First-principles data

Task: estimate the DFT-r2SCAN result for the hcp Ru(0001) / CsCl-type RuSi(110) junction (listed from the bottom up, matched at 15:8 surface cells, strained by up to 0.8%, close-packed rows parallel) (remark: an idealized interface).
Answer: Q_Bader/A of the lower Ru -1.0 e/nm² and Q_Bader/A of the upper RuSi 1.0 e/nm²

Q: What does DFT-r2SCAN give for the hcp Ru(0001) / Ir2Si-terminated MnP-type IrSi(101) junction (listed from the bottom up, matched at 12:3 surface cells, strained by up to 2.1%, close-packed rows parallel) (remark: an idealized interface)?
A: The Q_Bader/A of the lower Ru is 0.6 e/nm² and the Q_Bader/A of the upper IrSi is -0.6 e/nm².

Q: What does DFT-r2SCAN give for the hcp Ru(0001) / Mo-terminated A15 Mo3Al(001) junction (listed from the bottom up, matched at 15:4 surface cells, strained by up to 1.7%, each crystal's close-packed rows turned from the last one's by 14°) (remark: an idealized interface; a lower structure may exist)?
A: The Q_Bader/A of the lower Ru is -6.0 e/nm² and the Q_Bader/A of the upper Mo3Al is 6.0 e/nm².

Q: What does DFT-r2SCAN give for the interface between hcp Ru(0001) and bcc Mo(001) (listed from the bottom up, matched at 5:3 surface cells, strained by up to 2.6%, each crystal's close-packed rows turned from the last one's by 14°) (remark: an idealized interface; a lower structure may exist)?
A: The Q_Bader/A of the lower Ru is -4.8 e/nm² and the net Bader charge of the upper Mo normalised to interface area is 4.8 e/nm².

Q: What does DFT-r2SCAN give for the hcp Ru(0001) / fcc Ir(111) junction (listed from the bottom up, strained by up to 0.3%, close-packed rows parallel) (remark: an idealized interface)?
A: The Q_Bader/A of the lower Ru is 1.9 e/nm² and the net Bader charge of the upper Ir normalised to interface area is -1.9 e/nm².